Calculated properties

* 4H-SiC (P63mc, no. 186), substitutional vanadium on the silicon site neighboring a silicon-on-carbon antisite defect, 4H polytype, charge -1, spin 1, on the quasi-cubic site of C and the quasi-cubic site of Si, about C3v symmetry, nucleus: Si with 4 C at 1.83 to 1.94 Å and 1 V at 2.64 Å, 2.64 Å from the atom with the most spin, mean of 3 alike: HSE (remark: the isotropic part lacks core polarization) ²⁹Si A-tensor principal component of least magnitude -8.09 MHz, ²⁹Si principal hyperfine coupling constant (intermediate in magnitude) -8.51 MHz, largest-magnitude principal value of the ²⁹Si hyperfine tensor -9.49 MHz
* Si-I, Te_{Si}-Al_{Si} pair, charge 0, spin 1/2, about C3v symmetry, nucleus: Si with 3 Si at 2.34 Å and 1 Te at 2.62 Å, with the most spin, mean of 3 alike: HSE (remark: the cell is far too small for this state; the isotropic part lacks core polarization) ²⁹Si A-tensor principal component of least magnitude -2.97 MHz, ²⁹Si principal hyperfine coupling constant (intermediate in magnitude) -3.14 MHz, largest-magnitude principal value of the ²⁹Si hyperfine tensor -29.2 MHz